{"formula": "orthorhombic Ti4Fe2As3", "sg": "Amm2", "xc": "r2SCAN", "enthalpy of formation [eV/atom]": -0.76}
{"formula": "tetragonal TiAu2", "sg": "I4/mmm", "xc": "PBEsol", "enthalpy of formation [eV/atom]": -0.49}